DFT results

## TeSeO4 [Pmc21]
HSE06+D3 results
remark: doubtful: the cell and its end members may not have kept one structure
energy of mixing from SeO2 and TeO2 in the Pmc21 structure: -6.003 meV/atom